Computed values

| crystal | case | theory | remark | total energy relative to the wurtzite-structure film [meV per formula unit] |
|---|---|---|---|---|
| layered hexagonal phase of Al0.75Sc0.25N with a lanthanum cation fraction of 8.33%, constrained to stay flat | lattice-matched in plane to wurtzite (0001), biaxially strained by +1%, one SQS supercell (Al32Sc12La4N48) | DFT (r2SCAN) | not checked against measurements | 287.0 |
| layered hexagonal phase of GaN with a gadolinium cation fraction of 8.33%, constrained to stay flat | lattice-matched in plane to wurtzite (0001), biaxially strained by +2%, one SQS supercell (Ga44Gd4N48) | DFT (r2SCAN) | not checked against measurements | 423.1 |
| layered hexagonal phase of GaN with a boron cation fraction of 4.17%, constrained to stay flat | lattice-matched in plane to wurtzite (0001), biaxially strained by +3%, one SQS supercell (Ga46B2N48) | DFT (LDA) | not checked against measurements | 421.9 |
| layered hexagonal phase of Al0.75Sc0.25N with an yttrium cation fraction of 8.33%, constrained to stay flat | lattice-matched in plane to wurtzite (0001), biaxially strained by +3%, one SQS supercell (Al32Sc12Y4N48) | DFT (LDA) | not checked against measurements | 70.6 |
| layered hexagonal (held flat) Al0.67Sc0.33N with Y on 8.33% of the cation sites | clamped to the wurtzite phase's (0001) plane at 0% biaxial strain, one quasi-random Al28Sc16Y4N48 cell | DFT (LDA) | not checked against measurements | 173.4 |
| layered hexagonal phase of AlN with a scandium cation fraction of 50%, constrained to stay flat | lattice-matched in plane to wurtzite (0001), biaxially strained by -3%, one SQS supercell (Al24Sc24N48) | r²SCAN+rVV10 | not checked against measurements | 249.3 |
| layered hexagonal (held flat) AlN with Gd on 8.33% of the cation sites | clamped to the wurtzite phase's (0001) plane at -2% biaxial strain, one quasi-random Al44Gd4N48 cell | DFT (r2SCAN) | not checked against measurements | 579.5 |
| layered hexagonal phase of Al0.75Sc0.25N with a boron cation fraction of 8.33%, constrained to stay flat | lattice-matched in plane to wurtzite (0001), biaxially strained by +2%, one SQS supercell (Al32Sc12B4N48) | DFT (r2SCAN) | not checked against measurements | 153.0 |
| layered hexagonal phase of GaN with a lutetium cation fraction of 8.33%, constrained to stay flat | lattice-matched in plane to wurtzite (0001), biaxially strained by +1%, one SQS supercell (Ga44Lu4N48) | r²SCAN+rVV10 | not checked against measurements | 465.2 |
| layered-hexagonal GaN with zero layer buckling imposed | -1% biaxial strain relative to the wurtzite phase's (0001) plane | r²SCAN+rVV10 | not checked against measurements | 642.7 |
| layered hexagonal phase of AlN with a scandium cation fraction of 27.1%, constrained to stay flat | lattice-matched in plane to wurtzite (0001), biaxially strained by -1%, one SQS supercell (Al35Sc13N48) | r²SCAN+rVV10 | not checked against measurements | 348.3 |
| layered hexagonal phase of GaN with a scandium cation fraction of 25%, constrained to stay flat | lattice-matched in plane to wurtzite (0001), biaxially strained by +1%, one SQS supercell (Ga36Sc12N48) | DFT-PBEsol | not checked against measurements | 310.5 |
| layered hexagonal (held flat) AlN with Sc on 8.33% of the cation sites | clamped to the wurtzite phase's (0001) plane at -1% biaxial strain, one quasi-random Al44Sc4N48 cell | r²SCAN+rVV10 | not checked against measurements | 460.4 |
| layered hexagonal phase of GaN with a scandium cation fraction of 16.7%, constrained to stay flat | lattice-matched in plane to wurtzite (0001), biaxially strained by -1%, one SQS supercell (Ga40Sc8N48) | DFT (r2SCAN) | not checked against measurements | 498.9 |
| layered hexagonal phase of AlN with a lutetium cation fraction of 16.7%, constrained to stay flat | lattice-matched in plane to wurtzite (0001), biaxially strained by 0%, one SQS supercell (Al40Lu8N48) | DFT-PBEsol | not checked against measurements | 340.2 |
| (Ca, Si) co-doped layered hexagonal AlN with 8.33% Ca and 8.33% Si on the cation sites, layers held flat | lattice-matched in plane to wurtzite (0001), biaxially strained by +3%, one SQS supercell (Al40Ca4Si4N48) | DFT (LDA) | not checked against measurements | 210.4 |
| layered hexagonal (held flat) Al0.75Sc0.25N with Ga on 8.33% of the cation sites | clamped to the wurtzite phase's (0001) plane at -2% biaxial strain, one quasi-random Al32Sc12Ga4N48 cell | DFT-PBEsol | not checked against measurements | 420.0 |
| layered hexagonal phase of AlN with a scandium cation fraction of 25%, constrained to stay flat | lattice-matched in plane to wurtzite (0001), biaxially strained by +3%, one SQS supercell (Al36Sc12N48) | r²SCAN+rVV10 | not checked against measurements | 101.2 |
| layered hexagonal phase of Al0.75Sc0.25N with a gallium cation fraction of 16.7%, constrained to stay flat | lattice-matched in plane to wurtzite (0001), biaxially strained by -2%, one SQS supercell (Al28Sc12Ga8N48) | DFT (r2SCAN) | not checked against measurements | 488.2 |
| layered hexagonal phase of GaN with a scandium cation fraction of 8.33%, constrained to stay flat | lattice-matched in plane to wurtzite (0001), biaxially strained by -2%, one SQS supercell (Ga44Sc4N48) | HSE06 on r²SCAN+rVV10 geometries | not checked against measurements | 613.3 |
| layered hexagonal phase of Al0.67Sc0.33N with a lanthanum cation fraction of 16.7%, constrained to stay flat | lattice-matched in plane to wurtzite (0001), biaxially strained by +2%, one SQS supercell (Al24Sc16La8N48) | DFT-PBEsol | not checked against measurements | 142.3 |
| layered-hexagonal ZnO with zero layer buckling imposed | -3% biaxial strain relative to the wurtzite phase's (0001) plane | DFT-PBEsol | not checked against measurements | 442.9 |
| layered hexagonal (held flat) GaN with Sc on 33.3% of the cation sites | clamped to the wurtzite phase's (0001) plane at 0% biaxial strain, one quasi-random Ga32Sc16N48 cell | DFT (LDA) | not checked against measurements | 308.6 |
| layered hexagonal (held flat) AlN with Mg on 16.7% of the cation sites and Ta on 8.33% of the cation sites | clamped to the wurtzite phase's (0001) plane at +2% biaxial strain, one quasi-random Al36Mg8Ta4N48 cell | DFT-PBEsol | not checked against measurements | 151.9 |